formula	system	functional	remark	energy of the transition state less that on the clean surface, both relative to the gas [eV]
reaction AlH3(N(CH3)3)* → AlH2(N(CH3)3)* + H* on Mo(110) precovered with 2.3 (Cp) per nm²	1.75 nm² cell	optB88-vdW//rev-vdW-DF2	the same calculation in rev-vdW-DF2 missed its lab check on clean surfaces' barriers; the clean surface's cell may differ in width	0.28